Computed values

SevenNet-0 (machine-learned potential) predicts that KIrO2 (P-3m1) has an energy of formation of -0.9 eV per atom.

r2SCAN meta-GGA gives CeRu2P2 (I4/mmm) an energy of formation of -1.1 eV per atom.

PET-MAD-S 1.6 (machine-learned potential) predicts that Fr3CuAg2Bi2 (C2/m) (C2/m order with 33% unlike pairs) has an energy of formation of -0.2 eV per atom.

r2SCAN meta-GGA gives tetragonal Ti$_{8}$GaC$_{4}$ (I4/m) an energy of formation of -0.8 eV per atom.

DFT (PBEsol) predicts that tetragonal Sc$_{4}$Si$_{2}$N (I4/mmm) has an energy of formation of -1.1 eV per atom.

DFT (PBEsol) predicts that InGa4P4Sb (Imm2) has an energy of formation of -0.3 eV per atom.

optB86b-vdW predicts that orthorhombic ZrTaW (Imma) has an energy of formation of -0.1 eV per atom.

HSE06 hybrid DFT predicts that monoclinic NbPtAg$_{3}$Pd (C2/m) (remark: doubtful: it includes the strain energy of another functional's geometry) has an energy of formation of -0.1 eV per atom.

r2SCAN+D3(BJ) predicts that triclinic C$_{10}$H$_{7}$Sb$_{3}$ (P$\bar{1}$) has an energy of formation of 0.3 eV per atom.

optB88-vdW predicts that trigonal CaLaPd$_{2}$As$_{2}$ (P$\bar{3}$m1) has an energy of formation of -1.1 eV per atom.

PBEsol+D3(BJ) gives InGa4PAs4 (R3m) (remark: doubtful: it includes the strain energy of another functional's geometry) an energy of formation of -0.2 eV per atom.

HSE06 hybrid DFT gives Ca2ScRuO6 (C2/m) an energy of formation of -2.6 eV per atom.